Simulation summary

initially bare amorphous InGaZnO4, after replacing 3.4 O per nm² by 2 F each, 1.16 nm² cell by r2SCAN+rVV10 (remark: a rebuilt layer, which a real surface needn't reach; one patch of a glass that a learned potential made) -> number of broken back bonds per cell 3
amorphous SiO2 with 4.1 OH per nm², C atom (in C8H20HfO4; bonded to 2 H, O and C; C-O 1.45 Å, C-C 1.51 Å) of reacted Hf(OEt)4 (split into C6H15HfO3 (on O) and C2H5O (on Si)), coverage 0.34 per nm² by r2SCAN+rVV10 (remark: one small patch, and a learned potential made the glass; the surface is metastable, as it has a lower form; other products may be lower) -> C-H bond distance 1.09 Å, z − z(top heavy atom of the adsorbate-free surface) 0.5 Å
unsupported (111) nanosheet comprising 5 cationic layers of m-HfO2 (P21/c), bare by one-shot HSE06 on r2SCAN+rVV10 orbitals and geometries (remark: not checked against measurements; the k-mesh can miss a band edge) -> χ (bulk CBM, two-surface average) 2.34 eV
C2 dissociation (C2* → 2 C*) over Ru(10-11) by optB88-vdW//rev-vdW-DF2 (remark: not checked against measurements) -> ΔE of reaction with adsorbates at infinite separation -1.46 eV